Computed values

With DD-RSH-CAM, we obtain for Ca3SSe2 (P-3m1, #164) (at p = 2 GPa) a calculated band-gap energy of 3.51 eV.
Calculations on HZnOF (Pnma, #62) with GGA-PBEsol (remark: without LO-TO splitting) yield a highest Γ-point phonon frequency of 3420 cm⁻¹.
Calculations on HfCrC (P3m1, #156) with GGA-PBEsol yield a min. optical phonon freq. at Γ (imag. as negative) of 165.4 cm⁻¹.
Calculations on HfAuGa (F-43m) with PET-OMAD-S (machine-learned potential) yield a bulk modulus K of 134 GPa.